{"formula": "Si: silicon with 3 Si removed, in charge state −2, structure df3870", "xc": "PBEsol", "energy from the start [eV]": -1.75}